compound, space group, case, lab value, method, remark, calculated band gap [eV]
GeSi3O8, P3, -, -, HSE, -, 6.43
Ge5Sn, P-62m, -, -, PBE+rVV10L, -, 0.00
Hg4S2SeTe, Pmmm, -, -, GGA-PBEsol, -, 0.00
In2AgSn, P4/mmm, on the lattice of In2CuSn, -, WC, -, 0.00
MoCrGe2S2, P2/m, -, -, GGA-PBEsol, not the ground state, 0.00
PbMg, P63/mmc, in the unit cell of PtPb, -, r²SCAN, -, 0.00
Ti2PbSrO6, Fm-3m, -, Pb0.5Sr0.5TiO3 (alloy): optical gap 3.55 eV (film), GGA-PBEsol, -, 1.95
SrC2-I, -, "+3% [001] uniaxial strain, lateral dimensions fixed", -, HSE06@PBE, -, 2.94
Zn2Na2CSe, P4mm, [110] axis strained uniaxially by -1.5%, -, WC, -, 0.56
TiHfO4, Pmc21, (100) plane strained biaxially by +1.5%, "TiHfO4 (orthorhombic, Pbcn): optical gap 3.42 eV (nanostructure, nanocrystalline sputtered film, allowed indirect transition, optical transmission)", r²SCAN, -, 3.15
AlGaIn2N4, P3m1, "P3m1 ordered phase, 40% dissimilar pairs", -, HSE06@PBE, -, 1.70
SnTi2Ca3O9, Cm, -, -, revPBE, -, 2.91
Al3P2Sb, P3m1, -, -, GGA-PBE, -, 0.26
Cu3Au-type PtNi3, -, -, -, optB86b-vdW, -, 0.00
L10 CoNi, -, -, -, GGA-PBEsol, -, 0.00
HfSeTe, P2/m, [100] axis strained uniaxially by -1.2%, -, PBE0, -, 0.00